Relaxed structures from a DFT study of P substituting for Mo at the coincidence interface of tetragonal MoSi2(110) with Ru(0001)

They can include metastable forms and reference structures, such as a clean host or a free molecule. Learned potentials proposed many of the starting structures, and made any amorphous part.

A periodic cell (Mo41PRu76Si84), relaxed in r2SCAN with the first 40 atoms held:
202
Lattice="11.2827 3.9183 0 2.2264 11.755 0 -0.1415 0.4858 22.0889" pbc="T T T"
Ru 4.517 6.763 18.339
Ru 7.718 11.385 18.328
Ru 2.118 11.882 18.348
Ru 8.414 4.146 18.404
Ru 5.794 4.339 18.433
Ru 3.049 4.601 18.406
Ru 10.044 6.391 18.44
Ru 10.327 11.201 18.42
Ru 9.198 13.716 18.431
Ru 4.152 2.087 18.53
Ru 1.459 2.294 18.458
Ru 1.868 7.049 18.457
Ru 11.603 8.72 18.48
Ru 8.821 8.961 18.473
Ru 7.291 6.722 18.571
Ru 6.128 9.218 18.63
Ru 3.401 9.275 18.559
Ru 4.854 11.588 18.589
Ru 11.992 13.379 18.613
Si 0.218 2.161 20.59
Si 4.746 4.825 20.564
Si 9.343 4.796 20.554
Si 2.537 6.048 20.6
Si 4.74 10 20.601
Si 9.266 10.03 20.606
Si 9.257 12.56 20.561
Mo 2.497 3.477 20.746
Mo 4.809 7.426 20.72
Si 2.464 8.647 20.668
Si 7.117 8.63 20.689
Mo 2.495 11.251 20.725
Mo 6.958 11.342 20.727
Mo 11.532 11.267 20.733
Si 4.717 12.712 20.682
Si 4.84 2.19 20.785
Mo 7.038 3.479 20.784
Si 7.064 5.976 20.786
Mo 9.29 7.379 20.767
Si 11.446 14.008 20.783
Si 11.501 8.676 20.881
Si 3.783 6.261 0.836
Si 6.007 10.169 0.841
Si 3.737 11.46 0.847
Si 8.247 11.469 0.844
Si 1.513 2.331 0.866
Si 6.051 2.341 0.895
Si 3.769 3.636 0.858
Si 8.293 3.63 0.865
Mo 1.522 4.946 0.889
Mo 6.022 4.948 0.893
Mo 10.552 4.934 0.893
Si 8.297 6.25 0.882
Si 1.494 7.546 0.864
Si 10.508 7.54 0.917
Si 6.02 7.557 0.865
Mo 3.762 8.852 0.876
Mo 8.265 8.871 0.881
Si 10.533 10.17 0.858
Mo 5.991 12.783 0.881
Mo 10.52 12.759 0.884
Si 12.797 14.082 0.874
Si 0.366 1.665 3.114
Mo 2.631 2.984 3.143
Mo 7.149 2.979 3.144
Si 4.894 4.297 3.139
Si 9.42 4.293 3.118
Si 2.618 5.592 3.143
Si 7.124 5.59 3.131
Mo 4.878 6.903 3.147
Si 2.633 8.213 3.124
Si 7.144 8.218 3.127
Si 11.669 8.218 3.139
Si 4.86 9.506 3.127
Si 9.377 9.51 3.133
Mo 2.609 10.819 3.147
Mo 7.124 10.819 3.145
Mo 11.645 10.817 3.146
Si 4.875 12.127 3.132
Si 9.389 12.127 3.133
Si 7.103 13.422 3.138
Si 11.625 13.416 3.125
Mo 9.398 6.897 3.155
Si 1.522 2.348 5.362
Si 6.018 2.337 5.41
Si 3.732 3.631 5.417
Si 8.234 3.62 5.355
Mo 1.485 4.938 5.406
Mo 6.002 4.937 5.401
Mo 10.521 4.937 5.417
Si 3.745 6.254 5.394
Si 8.26 6.255 5.401
Si 1.467 7.546 5.397
Si 5.974 7.546 5.399
Si 10.502 7.551 5.41
Mo 8.258 8.848 5.401
Mo 3.724 8.871 5.414
Si 6.002 10.175 5.409
Si 10.52 10.175 5.404
Si 3.723 11.461 5.4
Si 8.227 11.464 5.402
Mo 5.972 12.784 5.404
Mo 10.494 12.782 5.401
Si 12.767 14.082 5.394
Si 0.431 1.71 7.543
Si 9.327 4.249 7.53
Mo 4.853 6.887 7.642
Si 7.137 8.223 7.624
Mo 7.094 10.83 7.637
Mo 11.627 10.815 7.645
Mo 2.58 2.975 7.689
Mo 7.146 3.011 7.677
Si 4.869 4.295 7.668
Si 2.586 5.582 7.7
Si 7.11 5.602 7.684
Mo 9.399 6.856 7.704
Si 2.602 8.201 7.676
Si 11.618 8.217 7.686
Si 4.855 9.51 7.674
Si 9.35 9.513 7.656
Mo 2.571 10.843 7.714
Si 4.851 12.116 7.709
Si 9.355 12.126 7.669
Si 7.068 13.425 7.654
Si 11.602 13.416 7.657
P 10.456 5.028 9.401
Si 5.981 7.587 9.754
Mo 8.216 8.884 9.847
Si 10.44 10.298 9.832
Mo 10.476 12.773 9.84
Si 8.243 13.955 9.825
Mo 1.432 4.911 9.896
Mo 5.971 4.974 9.873
Mo 3.744 8.819 9.871
Mo 5.959 12.816 9.89
Si 12.716 13.888 9.932
Si 3.769 3.689 9.963
Si 6.027 10.168 10.048
Si 3.77 11.292 10.042
Si 1.552 2.358 10.149
Si 3.703 6.259 10.065
Si 8.118 6.311 10.141
Si 1.513 7.455 10.072
Si 10.379 7.739 10.061
Si 8.164 11.455 10.122
Si 8.088 3.64 10.19
Ru 9.887 4.83 11.635
Ru 5.629 2.866 12.037
Ru 11.495 7.111 12.037
Ru 10.294 9.543 12.042
Ru 3.666 12.507 12.031
Ru 2.941 3.052 12.102
Ru 2.167 10.226 12.117
Ru 7.221 5.064 12.212
Ru 4.459 5.284 12.198
Ru 8.769 7.327 12.179
Ru 5.995 7.53 12.173
Ru 3.267 7.723 12.242
Ru 7.531 9.844 12.204
Ru 4.843 10.024 12.178
Ru 11.793 11.905 12.192
Ru 9.165 12.113 12.234
Ru 10.641 14.255 12.216
Ru 1.79 5.558 12.285
Ru 6.411 12.215 12.274
Ru 10.087 6.413 14.207
Ru 11.589 8.697 14.239
Ru 2.176 11.838 14.191
Ru 4.233 2.105 14.252
Ru 1.487 2.32 14.264
Ru 8.533 4.17 14.28
Ru 5.802 4.372 14.289
Ru 3.03 4.564 14.282
Ru 7.336 6.664 14.261
Ru 4.592 6.856 14.269
Ru 1.84 7.086 14.349
Ru 8.854 8.928 14.276
Ru 6.113 9.122 14.266
Ru 3.403 9.325 14.297
Ru 10.412 11.132 14.251
Ru 7.675 11.376 14.337
Ru 4.916 11.606 14.266
Ru 11.993 13.472 14.271
Ru 9.176 13.71 14.254
Ru 2.909 2.991 16.347
Ru 9.919 4.873 16.27
Ru 4.471 5.242 16.286
Ru 8.751 7.329 16.342
Ru 9.117 12.107 16.284
Ru 3.603 12.483 16.345
Ru 5.614 2.785 16.374
Ru 7.197 5.114 16.377
Ru 1.718 5.48 16.38
Ru 11.468 7.12 16.375
Ru 6 7.552 16.392
Ru 3.279 7.773 16.366
Ru 10.27 9.587 16.382
Ru 7.518 9.776 16.37
Ru 4.806 10.018 16.37
Ru 2.083 10.24 16.378
Ru 11.795 11.881 16.352
Ru 6.327 12.28 16.381
Ru 10.659 14.316 16.37

A periodic cell (Mo41PRu76Si84), relaxed in r2SCAN with the first 40 atoms held:
202
Lattice="11.2827 3.9183 0 2.2264 11.755 0 -0.1415 0.4858 22.0889" pbc="T T T"
Ru 4.517 6.763 18.339
Ru 7.718 11.385 18.328
Ru 2.118 11.882 18.348
Ru 8.414 4.146 18.404
Ru 5.794 4.339 18.433
Ru 3.049 4.601 18.406
Ru 10.044 6.391 18.44
Ru 10.327 11.201 18.42
Ru 9.198 13.716 18.431
Ru 4.152 2.087 18.53
Ru 1.459 2.294 18.458
Ru 1.868 7.049 18.457
Ru 11.603 8.72 18.48
Ru 8.821 8.961 18.473
Ru 7.291 6.722 18.571
Ru 6.128 9.218 18.63
Ru 3.401 9.275 18.559
Ru 4.854 11.588 18.589
Ru 11.992 13.379 18.613
Si 0.218 2.161 20.59
Si 4.746 4.825 20.564
Si 9.343 4.796 20.554
Si 2.537 6.048 20.6
Si 4.74 10 20.601
Si 9.266 10.03 20.606
Si 9.257 12.56 20.561
Mo 2.497 3.477 20.746
Mo 4.809 7.426 20.72
Si 2.464 8.647 20.668
Si 7.117 8.63 20.689
Mo 2.495 11.251 20.725
Mo 6.958 11.342 20.727
Mo 11.532 11.267 20.733
Si 4.717 12.712 20.682
Si 4.84 2.19 20.785
Mo 7.038 3.479 20.784
Si 7.064 5.976 20.786
Mo 9.29 7.379 20.767
Si 11.446 14.008 20.783
Si 11.501 8.676 20.881
Si 3.797 6.252 0.838
Si 6.02 10.161 0.843
Si 3.752 11.452 0.847
Si 8.261 11.463 0.842
Si 1.524 2.322 0.868
Si 6.066 2.334 0.897
Si 3.782 3.627 0.859
Si 8.309 3.623 0.866
Mo 1.536 4.94 0.882
Mo 6.035 4.939 0.886
Mo 10.566 4.926 0.886
Si 8.31 6.24 0.882
Si 1.507 7.538 0.864
Si 6.035 7.549 0.864
Si 10.523 7.532 0.916
Mo 3.776 8.844 0.866
Mo 8.279 8.865 0.87
Si 10.546 10.162 0.86
Mo 6.005 12.776 0.873
Mo 10.534 12.751 0.878
Si 12.809 14.073 0.875
Si 0.392 1.65 3.128
Mo 2.658 2.968 3.137
Mo 7.178 2.965 3.139
Si 4.921 4.281 3.133
Si 9.445 4.278 3.13
Si 2.645 5.577 3.139
Si 7.152 5.574 3.126
Mo 4.907 6.887 3.137
Mo 9.421 6.885 3.137
Si 2.657 8.197 3.122
Si 7.169 8.204 3.123
Si 11.696 8.201 3.135
Si 4.887 9.49 3.123
Si 9.4 9.494 3.137
Mo 2.638 10.8 3.135
Mo 7.149 10.808 3.129
Mo 11.669 10.801 3.139
Si 4.901 12.114 3.131
Si 9.415 12.113 3.128
Si 7.13 13.409 3.134
Si 11.651 13.403 3.126
Si 1.546 2.315 5.398
Si 6.063 2.318 5.398
Si 3.772 3.608 5.4
Si 8.293 3.611 5.389
Mo 1.521 4.924 5.391
Mo 6.038 4.923 5.383
Mo 10.561 4.922 5.393
Si 3.786 6.234 5.389
Si 8.297 6.233 5.38
Si 1.5 7.52 5.401
Si 6.025 7.53 5.419
Si 10.54 7.527 5.392
Mo 3.769 8.835 5.389
Mo 8.287 8.838 5.381
Si 6.041 10.147 5.39
Si 10.551 10.149 5.408
Si 3.756 11.444 5.391
Si 8.272 11.442 5.391
Mo 6.024 12.752 5.396
Mo 10.535 12.754 5.391
Si 12.807 14.068 5.391
Mo 2.658 2.967 7.644
Mo 7.178 2.975 7.637
Si 7.168 5.567 7.646
Mo 9.438 6.837 7.623
Mo 4.891 6.871 7.648
Si 11.677 8.179 7.643
Si 4.914 9.482 7.638
Si 9.367 9.47 7.646
Mo 2.655 10.778 7.647
Si 7.133 13.426 7.648
Si 11.639 13.387 7.626
Si 0.425 1.637 7.667
Si 9.451 4.245 7.668
Si 4.922 4.272 7.651
Si 2.64 5.559 7.681
Si 2.644 8.182 7.666
Si 7.227 8.217 7.738
Mo 7.144 10.82 7.651
Mo 11.646 10.769 7.681
Si 4.897 12.113 7.677
Si 9.397 12.092 7.676
Si 10.554 7.423 9.796
Si 6.105 7.531 9.754
Mo 10.512 12.766 9.83
Si 8.338 14.022 9.84
Si 12.74 14.017 9.82
Si 3.839 3.667 9.943
Mo 1.506 4.859 9.875
Mo 10.627 4.851 9.873
Mo 6.053 4.952 9.865
Mo 3.819 8.827 9.863
Si 3.799 11.349 9.948
Mo 6 12.842 9.883
Si 1.557 2.305 10.018
Si 8.319 3.648 10.045
Si 8.333 6.109 9.991
Si 3.795 6.255 10.011
Si 6.071 10.167 9.983
Si 8.164 11.538 10.031
Si 1.65 7.516 10.087
Si 10.783 10.351 10.07
P 8.898 9.019 10.533
Ru 5.573 2.876 12.027
Ru 2.865 3.076 12.043
Ru 11.439 7.075 11.969
Ru 7.462 9.895 12.017
Ru 3.639 12.507 12.032
Ru 8.724 7.287 12.066
Ru 5.936 7.553 12.143
Ru 2.115 10.257 12.08
Ru 7.215 5.056 12.21
Ru 4.419 5.287 12.163
Ru 3.235 7.737 12.223
Ru 4.798 10.046 12.161
Ru 11.762 11.911 12.166
Ru 9.134 12.122 12.224
Ru 10.579 14.299 12.189
Ru 9.836 4.871 12.27
Ru 1.74 5.55 12.286
Ru 10.329 9.613 12.265
Ru 6.365 12.242 12.266
Ru 4.198 2.12 14.243
Ru 10.031 6.487 14.234
Ru 7.296 6.688 14.24
Ru 6.098 9.135 14.238
Ru 2.178 11.816 14.234
Ru 1.476 2.321 14.251
Ru 8.457 4.157 14.337
Ru 5.78 4.38 14.282
Ru 3.004 4.564 14.265
Ru 4.561 6.85 14.25
Ru 1.82 7.096 14.343
Ru 11.601 8.682 14.291
Ru 8.825 8.912 14.314
Ru 3.371 9.347 14.266
Ru 10.386 11.189 14.287
Ru 7.651 11.36 14.298
Ru 4.896 11.611 14.274
Ru 11.958 13.472 14.255
Ru 9.142 13.711 14.253
Ru 2.893 2.997 16.344
Ru 9.898 4.88 16.289
Ru 4.452 5.243 16.28
Ru 9.082 12.111 16.293
Ru 3.601 12.487 16.346
Ru 5.598 2.791 16.369
Ru 7.173 5.133 16.383
Ru 1.719 5.488 16.383
Ru 11.46 7.119 16.384
Ru 8.72 7.334 16.356
Ru 5.984 7.561 16.388
Ru 3.271 7.779 16.353
Ru 10.258 9.591 16.39
Ru 7.496 9.784 16.361
Ru 4.794 10.016 16.365
Ru 2.073 10.234 16.377
Ru 11.789 11.892 16.358
Ru 6.322 12.28 16.371
Ru 10.642 14.306 16.373

A periodic cell (Mo41PRu76Si84), relaxed in r2SCAN with the first 40 atoms held:
202
Lattice="11.2827 3.9183 0 2.2264 11.755 0 -0.1415 0.4858 22.0889" pbc="T T T"
Ru 4.517 6.763 18.339
Ru 7.718 11.385 18.328
Ru 2.118 11.882 18.348
Ru 8.414 4.146 18.404
Ru 5.794 4.339 18.433
Ru 3.049 4.601 18.406
Ru 10.044 6.391 18.44
Ru 10.327 11.201 18.42
Ru 9.198 13.716 18.431
Ru 4.152 2.087 18.53
Ru 1.459 2.294 18.458
Ru 1.868 7.049 18.457
Ru 11.603 8.72 18.48
Ru 8.821 8.961 18.473
Ru 7.291 6.722 18.571
Ru 6.128 9.218 18.63
Ru 3.401 9.275 18.559
Ru 4.854 11.588 18.589
Ru 11.992 13.379 18.613
Si 0.218 2.161 20.59
Si 4.746 4.825 20.564
Si 9.343 4.796 20.554
Si 2.537 6.048 20.6
Si 4.74 10 20.601
Si 9.266 10.03 20.606
Si 9.257 12.56 20.561
Mo 2.497 3.477 20.746
Mo 4.809 7.426 20.72
Si 2.464 8.647 20.668
Si 7.117 8.63 20.689
Mo 2.495 11.251 20.725
Mo 6.958 11.342 20.727
Mo 11.532 11.267 20.733
Si 4.717 12.712 20.682
Si 4.84 2.19 20.785
Mo 7.038 3.479 20.784
Si 7.064 5.976 20.786
Mo 9.29 7.379 20.767
Si 11.446 14.008 20.783
Si 11.501 8.676 20.881
Si 3.807 6.257 0.839
Si 6.03 10.166 0.843
Si 3.762 11.456 0.848
Si 8.271 11.467 0.842
Si 1.535 2.328 0.872
Si 6.077 2.339 0.899
Si 3.79 3.632 0.858
Si 8.318 3.629 0.866
Mo 1.545 4.944 0.888
Mo 6.046 4.946 0.893
Mo 10.577 4.931 0.897
Si 8.321 6.246 0.883
Si 1.518 7.543 0.864
Si 10.533 7.536 0.919
Si 6.044 7.553 0.866
Mo 3.787 8.85 0.875
Mo 8.289 8.87 0.879
Si 10.557 10.167 0.862
Mo 6.015 12.781 0.88
Mo 10.545 12.756 0.885
Si 12.821 14.078 0.876
Si 0.412 1.659 3.136
Mo 2.678 2.98 3.148
Mo 7.195 2.977 3.145
Si 4.941 4.29 3.131
Si 9.468 4.287 3.132
Si 2.665 5.587 3.146
Si 7.17 5.58 3.13
Mo 4.925 6.895 3.148
Si 2.681 8.204 3.127
Si 7.187 8.212 3.129
Si 11.716 8.211 3.144
Si 4.907 9.497 3.126
Si 9.421 9.504 3.134
Mo 2.66 10.806 3.148
Mo 7.169 10.813 3.143
Mo 11.691 10.811 3.147
Si 4.919 12.124 3.136
Si 9.434 12.123 3.134
Si 7.148 13.418 3.133
Si 11.67 13.413 3.127
Mo 9.438 6.898 3.153
Si 1.573 2.331 5.418
Si 6.082 2.328 5.395
Si 3.796 3.622 5.409
Si 8.331 3.621 5.39
Mo 1.556 4.934 5.413
Mo 6.066 4.941 5.405
Mo 10.588 4.942 5.402
Si 3.82 6.245 5.412
Si 8.341 6.244 5.393
Si 1.531 7.539 5.395
Si 6.044 7.534 5.405
Si 10.567 7.534 5.408
Mo 3.809 8.834 5.422
Mo 8.316 8.839 5.404
Si 6.064 10.167 5.404
Si 10.581 10.166 5.404
Si 3.784 11.459 5.399
Si 8.287 11.456 5.398
Mo 6.041 12.777 5.397
Mo 10.558 12.775 5.395
Si 12.839 14.085 5.397
Mo 7.227 2.968 7.635
Si 7.233 5.538 7.576
Mo 2.682 10.815 7.647
Mo 7.173 10.813 7.635
Mo 11.707 10.796 7.638
Si 11.686 13.401 7.625
Si 0.451 1.667 7.688
Mo 2.711 2.998 7.686
Si 4.997 4.238 7.67
Si 9.491 4.261 7.699
Si 2.667 5.582 7.702
Mo 9.43 6.849 7.712
Si 2.667 8.211 7.676
Si 7.209 8.205 7.653
Si 11.714 8.194 7.668
Si 4.929 9.523 7.672
Si 9.428 9.504 7.655
Si 4.941 12.138 7.678
Si 9.432 12.104 7.663
Si 7.182 13.411 7.658
Mo 4.957 6.849 7.78
Mo 8.311 8.886 9.849
Mo 10.562 12.751 9.825
Si 12.748 14.09 9.834
Mo 1.512 4.915 9.898
Mo 10.67 4.898 9.88
P 5.576 5.255 9.888
Si 10.515 7.677 9.931
Si 6.036 7.829 9.854
Mo 3.772 8.908 9.869
Si 10.54 10.259 9.865
Si 3.84 11.419 9.947
Mo 6.069 12.841 9.88
Si 8.405 13.928 9.873
Si 1.567 2.325 10.041
Si 3.815 3.633 10.026
Si 8.344 3.648 10.003
Si 8.278 11.428 10.044
Si 8.511 6.246 10.082
Si 3.553 6.439 10.087
Si 1.474 7.573 10.065
Si 6.08 10.273 10.087
Ru 7.109 5.056 11.614
Ru 5.534 2.783 12.038
Ru 4.398 5.301 12.034
Ru 11.415 7.028 11.982
Ru 2.858 3.006 12.098
Ru 10.233 9.518 12.087
Ru 2.097 10.23 12.11
Ru 3.585 12.483 12.076
Ru 8.698 7.322 12.198
Ru 5.947 7.542 12.203
Ru 3.197 7.755 12.245
Ru 7.495 9.846 12.204
Ru 4.787 10.021 12.191
Ru 11.739 11.909 12.211
Ru 9.124 12.104 12.206
Ru 10.569 14.28 12.17
Ru 9.812 4.878 12.26
Ru 1.72 5.571 12.286
Ru 6.35 12.192 12.284
Ru 5.769 4.38 14.214
Ru 2.999 4.566 14.245
Ru 7.273 6.63 14.249
Ru 11.561 8.692 14.242
Ru 10.365 11.126 14.248
Ru 2.153 11.808 14.242
Ru 9.13 13.715 14.241
Ru 4.183 2.09 14.257
Ru 1.464 2.312 14.268
Ru 8.4 4.168 14.284
Ru 10.027 6.465 14.258
Ru 4.547 6.837 14.258
Ru 8.823 8.922 14.291
Ru 6.075 9.12 14.265
Ru 3.357 9.345 14.302
Ru 7.639 11.376 14.332
Ru 4.876 11.598 14.287
Ru 11.934 13.467 14.251
Ru 1.802 7.089 14.353
Ru 2.891 3 16.34
Ru 9.878 4.865 16.282
Ru 4.453 5.228 16.264
Ru 11.764 11.884 16.349
Ru 9.093 12.107 16.28
Ru 5.599 2.798 16.364
Ru 7.152 5.11 16.365
Ru 1.706 5.479 16.381
Ru 11.456 7.123 16.374
Ru 8.713 7.331 16.351
Ru 5.977 7.542 16.385
Ru 3.262 7.768 16.358
Ru 10.256 9.579 16.384
Ru 7.499 9.774 16.367
Ru 4.784 10.012 16.379
Ru 2.055 10.232 16.381
Ru 6.308 12.277 16.389
Ru 3.59 12.482 16.353
Ru 10.628 14.319 16.359

A periodic cell (Mo41PRu76Si84), relaxed in r2SCAN with the first 40 atoms held:
202
Lattice="11.2827 3.9183 0 2.2264 11.755 0 -0.1415 0.4858 22.0889" pbc="T T T"
Ru 4.517 6.763 18.339
Ru 7.718 11.385 18.328
Ru 2.118 11.882 18.348
Ru 8.414 4.146 18.404
Ru 5.794 4.339 18.433
Ru 3.049 4.601 18.406
Ru 10.044 6.391 18.44
Ru 10.327 11.201 18.42
Ru 9.198 13.716 18.431
Ru 4.152 2.087 18.53
Ru 1.459 2.294 18.458
Ru 1.868 7.049 18.457
Ru 11.603 8.72 18.48
Ru 8.821 8.961 18.473
Ru 7.291 6.722 18.571
Ru 6.128 9.218 18.63
Ru 3.401 9.275 18.559
Ru 4.854 11.588 18.589
Ru 11.992 13.379 18.613
Si 0.218 2.161 20.59
Si 4.746 4.825 20.564
Si 9.343 4.796 20.554
Si 2.537 6.048 20.6
Si 4.74 10 20.601
Si 9.266 10.03 20.606
Si 9.257 12.56 20.561
Mo 2.497 3.477 20.746
Mo 4.809 7.426 20.72
Si 2.464 8.647 20.668
Si 7.117 8.63 20.689
Mo 2.495 11.251 20.725
Mo 6.958 11.342 20.727
Mo 11.532 11.267 20.733
Si 4.717 12.712 20.682
Si 4.84 2.19 20.785
Mo 7.038 3.479 20.784
Si 7.064 5.976 20.786
Mo 9.29 7.379 20.767
Si 11.446 14.008 20.783
Si 11.501 8.676 20.881
Si 3.79 6.256 0.836
Si 6.014 10.167 0.84
Si 3.745 11.459 0.847
Si 8.254 11.469 0.839
Si 1.518 2.329 0.87
Si 6.06 2.341 0.898
Si 3.774 3.634 0.861
Si 8.301 3.63 0.867
Mo 1.529 4.944 0.884
Mo 6.028 4.946 0.889
Mo 10.559 4.932 0.891
Si 8.304 6.247 0.883
Si 1.501 7.543 0.862
Si 10.517 7.537 0.918
Si 6.029 7.553 0.863
Mo 3.771 8.849 0.869
Mo 8.272 8.87 0.873
Si 10.54 10.167 0.858
Mo 5.999 12.782 0.876
Mo 10.527 12.757 0.877
Si 12.804 14.08 0.87
Si 0.378 1.662 3.131
Mo 2.643 2.982 3.144
Mo 7.163 2.978 3.141
Si 4.91 4.29 3.141
Si 9.432 4.289 3.13
Si 2.629 5.587 3.143
Si 7.141 5.58 3.132
Mo 4.893 6.892 3.141
Mo 9.407 6.898 3.147
Si 2.646 8.206 3.117
Si 7.157 8.212 3.121
Si 11.682 8.214 3.141
Si 4.874 9.499 3.12
Si 9.39 9.506 3.126
Mo 2.624 10.81 3.135
Mo 7.138 10.817 3.134
Mo 11.658 10.811 3.136
Si 4.887 12.129 3.129
Si 9.402 12.124 3.121
Si 7.116 13.422 3.133
Si 11.637 13.414 3.114
Si 1.522 2.336 5.405
Si 6.038 2.329 5.402
Si 3.747 3.625 5.414
Si 8.281 3.622 5.394
Mo 6.028 4.922 5.41
Mo 10.542 4.931 5.395
Mo 1.495 4.951 5.409
Si 3.767 6.245 5.391
Si 8.291 6.242 5.4
Si 1.485 7.546 5.386
Si 5.996 7.534 5.389
Si 10.521 7.538 5.407
Mo 3.748 8.854 5.391
Mo 8.267 8.854 5.385
Si 6.017 10.171 5.385
Si 10.531 10.167 5.395
Si 3.739 11.464 5.38
Si 8.244 11.46 5.394
Mo 6 12.772 5.393
Mo 10.511 12.77 5.378
Si 12.786 14.083 5.384
Mo 4.867 6.893 7.638
Mo 9.412 6.877 7.649
Si 7.158 8.204 7.604
Si 4.879 9.504 7.644
Si 9.378 9.482 7.649
Mo 2.618 10.801 7.633
Si 9.4 12.135 7.613
Si 11.597 13.399 7.59
Si 0.385 1.678 7.677
Mo 2.626 2.984 7.655
Mo 7.16 2.964 7.683
Si 4.893 4.287 7.679
Si 9.417 4.284 7.691
Si 2.611 5.573 7.701
Si 7.142 5.585 7.674
Si 2.612 8.189 7.672
Si 11.647 8.195 7.684
Mo 7.138 10.833 7.657
Mo 11.626 10.822 7.673
Si 4.874 12.137 7.663
Si 7.097 13.439 7.67
Si 6.043 7.528 9.744
Mo 8.24 8.825 9.824
Si 10.377 10.41 9.827
Si 12.905 14.181 9.789
Mo 1.467 4.892 9.893
Mo 10.585 4.92 9.882
Mo 6.017 4.976 9.878
Si 10.437 7.637 9.943
Mo 3.755 8.846 9.858
Si 3.829 11.4 9.939
Mo 5.958 12.835 9.876
Si 8.388 13.886 9.858
Si 1.526 2.33 10.029
Si 3.801 3.669 9.96
Si 3.772 6.249 10.038
Si 8.269 6.255 10.018
Si 7.948 11.323 10.048
Si 8.273 3.816 10.094
Si 1.617 7.386 10.087
Si 5.979 10.049 10.057
P 11.059 13.048 10.525
Ru 9.249 12.156 11.72
Ru 10.304 9.496 11.947
Ru 5.587 2.88 11.975
Ru 11.461 7.059 12.001
Ru 3.65 12.491 12.046
Ru 2.896 3.03 12.077
Ru 2.107 10.221 12.096
Ru 7.224 5.074 12.227
Ru 4.436 5.274 12.182
Ru 8.746 7.294 12.159
Ru 5.985 7.543 12.162
Ru 3.26 7.726 12.226
Ru 7.538 9.856 12.172
Ru 4.806 10.037 12.183
Ru 11.874 11.821 12.24
Ru 10.588 14.433 12.246
Ru 9.858 4.87 12.297
Ru 1.78 5.545 12.296
Ru 6.401 12.219 12.265
Ru 4.226 2.101 14.238
Ru 11.571 8.705 14.231
Ru 10.356 11.141 14.213
Ru 2.189 11.797 14.246
Ru 9.148 13.661 14.231
Ru 1.488 2.322 14.253
Ru 5.787 4.361 14.284
Ru 3.022 4.549 14.28
Ru 10.066 6.473 14.266
Ru 7.311 6.684 14.265
Ru 4.587 6.851 14.261
Ru 8.856 8.928 14.251
Ru 6.096 9.129 14.253
Ru 3.379 9.335 14.286
Ru 7.709 11.385 14.297
Ru 4.907 11.607 14.271
Ru 11.957 13.459 14.303
Ru 8.469 4.182 14.375
Ru 1.861 7.075 14.369
Ru 2.911 2.988 16.345
Ru 9.916 4.877 16.306
Ru 4.463 5.235 16.285
Ru 11.782 11.865 16.347
Ru 9.107 12.097 16.276
Ru 3.612 12.483 16.348
Ru 5.614 2.777 16.366
Ru 7.172 5.134 16.393
Ru 1.715 5.474 16.381
Ru 11.473 7.135 16.375
Ru 8.736 7.351 16.351
Ru 5.993 7.562 16.391
Ru 3.284 7.778 16.369
Ru 10.259 9.591 16.374
Ru 7.52 9.787 16.356
Ru 4.798 10.019 16.368
Ru 2.081 10.229 16.388
Ru 6.336 12.28 16.371
Ru 10.64 14.301 16.376
